Simulation summary

Calculations on orthorhombic BaCaNb<sub>2</sub>B<sub>8</sub> (Immm) with PET-MAD-S 1.6 (machine-learned potential) yield a bulk modulus B of 165 GPa.